Simulation summary

Within DD-RSH-CAM with spin-orbit coupling, monoclinic ordered Sr1.5Ca0.5Nb2SiO7 (#4) is found to have a calculated band gap of 2.47 eV.
cubic PdIn (#221) was studied in LDA, where its calculated band gap equals 0.00 eV. Experimentally, PdIn (Pm-3m) has a band gap of 0 eV (B2, a metal, no gap).
Within PBEsol, Sc2NiRu2Si (Cmcm) is found to have a calculated band gap of 0.00 eV.
Within G0W0 with spin-orbit coupling, Y6WO12 (R-3) is found to have a calculated band gap of 5.11 eV.
monoclinic ZnCoP2S6 (#4) was studied in HSE06, where its calculated band gap equals 2.64 eV.
Within HSE06, monoclinic BaSr2(O2)3 (#12) is found to have a calculated band gap of 4.17 eV.
Cs2Li2SeS (C2/m) was studied in HSE06, where its calculated band gap equals 3.37 eV.
Within G0W0 with spin-orbit coupling, monoclinic Lu14Si14O47 (#12) is found to have a calculated band gap of 6.32 eV.
tetragonal ThCd16Ge15As32 (#81) was studied in HSEsol, where its calculated band gap equals 0.62 eV.
Within G0W0 with spin-orbit coupling, tetragonal Li2MgGeS4 (#82) is found to have a calculated band gap of 4.99 eV.
cubic pyrochlore yttrium pyrogermanate was studied in PBE0, where its calculated band gap equals 6.02 eV.
cubic Mg2Sn3Se8 (#198) was studied in HSE06, where its calculated band gap equals 1.39 eV.
Within HSE06, orthorhombic RbVMoO6 (#62) is found to have a calculated band gap of 4.45 eV.
GeS (Pnma) was studied in HSE06, where its calculated band gap equals 0.37 eV. When GeS (orthorhombic) is measured, the band gap is 1.6 eV (indirect).
Within evGW0, orthorhombic YScS3 (#63) is found to have a calculated band gap of 1.88 eV.
Within r²SCAN, orthorhombic W22N23 (#65) is found to have a calculated band gap of 0.00 eV.
monoclinic Ca4PBr5 (#11) was studied in r2SCAN+rVV10, where its calculated band gap equals 1.69 eV.
orthorhombic Cd2BeO3 (#63) was studied in G0W0 with spin-orbit coupling, where its calculated band gap equals 2.01 eV.
tetragonal CsMg4P3 (#123) was studied in HSE06, where its calculated band gap equals 2.05 eV.
Within HSE06, orthorhombic Mg2ZnTe3 (#44) is found to have a calculated band gap of 2.86 eV.
CaY7Mn7ThO24 (P1) was studied in r2SCANh, where its calculated band gap equals 1.21 eV.
hexagonal Zr2TeI2 (#190) was studied in rev-vdW-DF2, where its calculated band gap equals 0.00 eV.
Within HSE06, ZnBeSiO4 (R-3) is found to have a calculated band gap of 5.98 eV.
Within r2SCAN+rVV10, hexagonal CaInPTe (#186) is found to have a calculated band gap of 0.32 eV.
Within HSE06, monoclinic La3Y5Mg4Te4Se12 (#6) is found to have a calculated band gap of 2.76 eV.
Within HSE06, SiO2 (R-3) is found to have a calculated band gap of 7.60 eV. In the lab, SiO2 (amorphous, fused silica) shows a band gap of 9.0 eV (298 K).
Ca4(SH)(OH)7 (P3m1) was studied in HSE06, where its calculated band gap equals 5.19 eV.
Within r²SCAN, orthorhombic GdBeAlO4 (#62) is found to have a calculated band gap of 4.96 eV.
Hf2N2Po (P42/nmc) was studied in HSE06, where its calculated band gap equals 1.25 eV.
Within r2SCANh, Ba12MoSn4P11 (P1) is found to have a calculated band gap of 0.78 eV.
Within HSE06, hexagonal EuTa7O19 (#188) is found to have a calculated band gap of 2.75 eV.
rhombohedral Na2SiB3 (#166) was studied in HSE06, where its calculated band gap equals 1.56 eV.